Computed values

With r2SCAN with HSE06's shift, we obtain for glassy SnO$_2$-ZnO (molar ratio 80:20) (remark: a learned potential made the glass) a n at 633 nm of 2.086.
Calculations on glassy Mo$_{32}$W$_{18}$Ti$_{10}$B$_{40}$ (at.%) with r²SCAN (remark: a learned potential made the glass) yield a dens. of 10.07 g/cc, a mean coordination number of 11.4, an average distance between bonded atoms of 2.574 Å and a formation energy relative to the pure elements of -0.141 eV/atom.
Calculations on amorphous Si69La21Al10 oxynitride with 50% N with r²SCAN (remark: a learned potential made the glass) yield an ε(0) of 11.1.
Calculations on glassy HfO$_2$–Al$_2$O$_3$ (97.4 mol% HfO$_2$, 2.6 mol% Al$_2$O$_3$) with r2SCAN+rVV10 (remark: a learned potential made the glass) yield a dens. of 9.187 g/cc, an E of 157 GPa, a mean cationic coordination number ⟨CN⟩ of 6.34, an average distance between bonded atoms of 2.095 Å and a formation energy relative to the pure elements of -3.70 eV/atom.
Calculations on glassy Ge$_{23}$Se$_{77}$ (at.%) with r2SCAN+rVV10 (remark: a learned potential made the glass) yield a dens. of 4.179 g/cc, an E of 13.8 GPa, a mean coordination number of 2.46, an average distance between bonded atoms of 2.375 Å and a formation energy relative to the pure elements of -0.125 eV/atom.
Calculations on glassy Ge$_{15}$As$_{20}$Te$_{20}$Se$_{45}$ (at.%) with r2SCAN with HSE06's shift (remark: a learned potential made the glass) yield a n at 1550 nm of 2.962.
Calculations on glassy Ge$_{13}$Sb$_{25}$Te$_{42}$Se$_{20}$ (at.%) with r2SCAN+rVV10 (remark: a learned potential made the glass) yield a dens. of 5.418 g/cc, an E of 18.9 GPa, a mean coordination number of 2.66, an average distance between bonded atoms of 2.727 Å and a formation energy relative to the pure elements of -0.0463 eV/atom.
Calculations on amorphous Ge14Se86 with r²SCAN (remark: a learned potential made the glass) yield an ε(0) of 7.89.
Calculations on glassy As$_{50}$Sb$_{12}$Te$_{38}$ (at.%) with r2SCAN with HSE06's shift (remark: a learned potential made the glass) yield a n at 1550 nm of 4.540.
Calculations on glassy ZrO$_2$-TeO$_2$ (molar ratio 80:20) with r2SCAN with HSE06's shift (remark: a learned potential made the glass) yield a theoretical Tauc-plot optical bandgap of 4.13 eV and a n at 633 nm of 2.196.
Calculations on glassy Si$_{0.86}$Al$_{0.14}$O$_{0.96}$N$_{0.64}$ with r²SCAN (remark: a learned potential made the glass) yield an ε(0) of 6.25.
With r2SCAN with HSE06's shift, we obtain for amorphous Hf81Lu19 oxide (remark: a learned potential made the glass) a theoretical Tauc-plot optical bandgap of 5.48 eV and a n at 633 nm of 2.070.
With r²SCAN, we obtain for glassy SiO$_2$-TiO$_2$ (molar ratio 91:9) (remark: a learned potential made the glass) an energy of formation (E$_{form}$) of -2.926 eV/atom.
With r2SCAN+rVV10, we obtain for glassy Ta$_2$O$_5$–Nb$_2$O$_5$–TiO$_2$–HfO$_2$ (22.3 mol% Ta$_2$O$_5$, 21.6 mol% Nb$_2$O$_5$, 40.3 mol% TiO$_2$, 15.8 mol% HfO$_2$) (remark: a learned potential made the glass) a dens. of 5.851 g/cc, an E of 92.4 GPa, a mean cationic coordination number ⟨CN⟩ of 5.69, an average distance between bonded atoms of 1.971 Å and a formation energy relative to the pure elements of -3.10 eV/atom.
Calculations on glassy Ge$_{15}$Si$_{21}$Te$_{56}$Se$_8$ (at.%) with r2SCAN with HSE06's shift (remark: a learned potential made the glass) yield a n at 1550 nm of 3.214.